{"compound": "Al3Cu2IrZrHf2", "space_group": "Amm2", "method": "r²SCAN", "states at Fermi level with spin-orbit coupling [per eV per atom]": 0.66, "cohesive energy with spin-orbit coupling [eV/atom]": 5.38}
{"compound": "RuMg6Te2", "space_group": "P-62m", "method": "r²SCAN", "formation energy [eV per atom]": -0.39}